Simulation summary

CdN4Sn2Zn (Pmn2_1); r²SCAN+rVV10; magnetic moment 0.0 μB/atom
Nb2S (P4/nmm); r²SCAN+D4; magnetic moment 0.0 μB/atom
F36Na6Nb5Sb (P1); optB86b-vdW; magnetic moment 0.0 μB/atom
BaSrO2 (P4/mmm); HSE06; magnetic moment 0.0 μB/atom
FrMgSb (P6_3/mmc); r²SCAN; magnetic moment 0.0 μB/atom
As25Ga25SbTl (P1); r²SCANh; magnetic moment 0.0 μB/atom
Co24Se50Ta (C2/m); r²SCAN+rVV10; magnetic moment 0.0 μB/atom
AlBa2NaO4 (Cmc2_1); r²SCAN; magnetic moment 0.0 μB/atom
H2N4TiW (Pm); r²SCAN+rVV10; magnetic moment 0.0 μB/atom
GaGeN3Zn (Cc); r²SCAN+rVV10; magnetic moment 0.0 μB/atom
GePtY (Pnma); r²SCAN; magnetic moment 0.0 μB/atom
C3Ta3W4 (I4/mmm); r²SCAN; magnetic moment 0.0 μB/atom